First-principles data

With BEEF-vdW, we obtain for Cu2TiZn in P4/mmm, #123 (remark: doubtful: it relaxed to a cell whose proportions differ from the given one's by over 8%) a DOS near EF (about ±0.2 eV) of 0.861 states/eV per atom and an average Fermi velocity of 4.034 10⁵ m/s.

Calculations on AgAl5CuPt in P4mm, #99 (-1.5% uniaxial strain along [001]) with r²SCAN yield a DOS near EF (about ±0.2 eV) of 0.281 states/eV per atom, an E(ε) − E(0) of 1.421 meV atom⁻¹ and a longitudinal stress in uniaxial tension (+) or compression (−) of -1.922 GPa.

Calculations on Pt4SnU in F-43m, #216 with optB88-vdW yield a DOS near EF (about ±0.2 eV) of 1.491 states/eV per atom, a near-EF spin polarization of 78.29 % and a highest spin moment of any atom of 2.089 Bohr magnetons.

Calculations on Mg3Te4Y in Cmmm, #65 with WC yield a DOS near EF (about ±0.2 eV) of 0.369 states/eV per atom.